{"compound": "the gas-phase dissociative electron attachment e⁻ + AlMe(OSiMe3) → AlMe + OSiMe3⁻", "method": "B2GP-PLYP-D3(BJ)//ωB97X-D3(BJ)", "remark": "not checked against measurements", "thermochemical threshold at 0 K [eV]": 1.38}
{"compound": "F-atom loss on electron ionization of gaseous MoF(NH2) (products: Mo(NH2)⁺ + F + 2 e⁻)", "method": "B2GP-PLYP-D3(BJ)//ωB97X-D3(BJ)", "remark": "not checked against measurements", "thermochemical threshold at 0 K [eV]": 12.34}